Formula & Space group & Functional & Energy of formation [eV per atom] \\
\hline
InAlO3 & P63/mmc & r2SCAN+rVV10 & -2.61 \\
InGaTe2 & P6_3mc, no. 186 & HSE06+D3 & -0.36 \\
NiGaAl & F-43m, no. 216 & r2SCAN & -0.40 \\
MgAlSbTe & Pmn21 & r2SCAN+rVV10 & -0.58 \\